Computed values

HSE06 on r²SCAN geometries predicts that an O atom (bonded to 2 In, 1 Ga and 1 Zn; 2.85 Å from the defect) at an O vacancy holding two H (charge 0; as two H on metals; the missing O was bonded to 2 In and 1 Zn; nearest metals In at 2.0 Å, In at 2.4 Å, Zn at 3.2 Å, Ga at 3.3 Å and Ga at 3.6 Å) in a-InGaZnO4 (remark: such values missed their lab check; a learned potential made the glass) has a C_Q(¹⁷O) of -2.40 MHz.